Sr3CrN3 (P63/m, hexagonal); MACE-MPA-0 (machine-learned potential); V/N: 20 Å3/atom
monoclinic HfO2 (P21/c); DFT (PBE); theoretical VBM–CBM gap: 4.0 eV [measured: band gap = 5.7 eV (monoclinic)]
SrHfCO (R3m, rhombohedral), (11-20) surface plane, 6.9 Å film; HSE06@PBE; ionisation energy: 3.3 eV
2H-WS2 (P63/mmc, hexagonal), isolated sheet, 1 layer; DFT-LDA; cleaving energy: 0.2 J/m^2
CsCl-type PdCu, (1 1 0) surface plane, 18.8 Å film; MEAM (force field); surface energy: 1.5 J/m^2
InGa2AlP4 (Cm, monoclinic), (0 1 0) surface plane, 5.9 Å film; r2SCAN meta-GGA; theoretical VBM–CBM gap: 1.5 eV
monoclinic LaTaO4 (P21/c), (001) surface, 3.8 Å film; revPBE; theoretical VBM–CBM gap: 4.2 eV
HfZrS2Se2 (P3m1), As substituting for S (next to 3 Hf), under +2.4% of biaxial strain in the (0001) plane, 1 in 8; HSE06 hybrid DFT (remark: doubtful); theoretical maximum bandgap in the neighbourhood of the Fermi energy: 0.588 eV; total spin moment ms of the cell: 0.500 Bohr magnetons; maximum local spin moment: 0.107 Bohr magnetons
Li2HOI (Pnma, orthorhombic), (0 0 1) surface plane, 9.9 Å film; DFT (PBE); ionisation energy: 5.7 eV
1T-SnS2; HSE06 hybrid DFT; theoretical VBM–CBM gap: 2.1 eV [measured: band gap = 2.3 eV (hexagonal)]
In3NPSb (P3m1), (11-20) surface, 4.0 Å film; WC; electron affinity (EA): 3.5 eV
ε-FeSi-type NiSi, point defect Au_Ni, 6.25% Au; DFT (PBEsol); N(E) within ~0.4 eV of EF: 0.392 states/eV per atom
Mn2ZnAl (P4/mmm), (110) surface, 5.7 Å film; DFT (PBEsol); N(E) within ~0.2 eV of EF: 0.803 states/eV per atom; spin polarization P close to the Fermi level: -27.63 %; maximum local spin moment: 3.070 Bohr magnetons
NbMo3Se8 (P-6m2, hexagonal), point defect Ta_Nb, 1 in 4; PBE+D3(BJ); a-axis length: 3.314 Å; lattice parameter c: 25.33 Å; ⟨d⟩ from the doped site to its 6 NNs: 2.569 Å; relative change in volume per atom: 0.036 %
YGaN2 (P-4m2, tetragonal), neutral point defect Vac_Ga, 32-atom cell, from the pure elements; DFT (PBEsol); formation energy E_f: 5.9 eV
Cd3Zn2S3Se2 (Cm, monoclinic), neutral point defect Vac_Cd (site 1 of 3), 30-atom cell; DFT (PBEsol) (remark: doubtful: the moment doesn't fit the electron count, so bands are partly filled on this k-mesh); total spin moment ms of the cell: 0.636 Bohr magnetons; maximum local spin moment: 0.080 Bohr magnetons